First-principles data

We ran MS-B86bl on Cu₂NiRh (R3̄m, no. 166) and found that its electronic density of states near the Fermi level (within about 0.2 eV) is 0.983 states/eV per atom, its mean Fermi speed is 3.433 10⁵ m/s, its spin polarization near EF is -41.48 % and its largest atomic spin magnetic moment is 0.529 Bohr magnetons.
We ran DFT (r2SCAN) on a Sb₂Zn(001) slab (P2₁/c, no. 14) (12.9 Å thin film) (remark: doubtful: this method may have relaxed the cell to another structure than the given one) and found that its electron affinity (EA) is 4.41 eV.
We ran DFT (r2SCAN) on a neutral interstitial H atom in La₆O₁₂Ta (R3̄, no. 148) (calculated in a cell of 38 atoms) and found that its electronic density of states near the Fermi level (within about 0.4 eV) is 0.715 states/eV per atom.
When an Al₃Rh₇(100) slab (C2/m, no. 12) (12.8 Å thin film) is calculated with DFT (r2SCAN), the work function is 4.71 eV.
When substitutional Zn on the Fe site in Cs₄Fe₂O₅ (C2/c, no. 15) (1/8 substitution) is calculated with DFT-PBEsol (remark: not the ground state), the total spin moment per cell is 34 Bohr magnetons and the largest atomic spin magnetic moment is 3.539 Bohr magnetons.
We ran HISS on substitutional Mn on the Si site in sinoite (disilicon dinitride oxide) (1/16 substitution) and found that its computed largest gap near EF is 2.993 eV, its computed HOMO-LUMO energy gap ΔEHL is 2.993 eV, its total spin moment per cell is 3 Bohr magnetons and its largest atomic spin magnetic moment is 2.658 Bohr magnetons.
When Al₂Ir₂MgNiZr₃ (Amm2, no. 38) is calculated with DFT-PBEsol, the electronic density of states near the Fermi level (within about 0.4 eV) is 0.614 states/eV per atom.
When NbCo2Te3 (P21/m) is calculated with HISS, the largest atomic spin magnetic moment is 1.908 Bohr magnetons.
When La2Pt3PdSn2 (P3m1) is calculated with MACE-MPA-0 (machine-learned potential), the volume is 22.9 A^3/atom.
We ran DFT (r2SCAN) on a neutral vacant Ti site in Al₂CoIr₂MnTi₂ (P4̄m2, no. 115) (calculated in a cell of 32 atoms) (remark: doubtful) and found that its electronic density of states near the Fermi level (within about 0.4 eV) is 0.399 states/eV per atom, its spin polarization near EF is 62.36 %, its total spin moment per cell is 8.001 Bohr magnetons and its largest atomic spin magnetic moment is 3.835 Bohr magnetons.
We ran hybrid DFT (HSE06) on AuCuPdSn₄ (P2/m, no. 10) and found that its computed energy gap is 0.00 eV.
We ran r2SCAN+rVV10 on substitutional Ba on the Cs site in CoCs₂FS₂ (P3̄m1, no. 164) (1/8 substitution) (remark: doubtful: the cell isn't fully relaxed) and found that its total spin moment per cell is 3 Bohr magnetons and its largest atomic spin magnetic moment is 2.513 Bohr magnetons.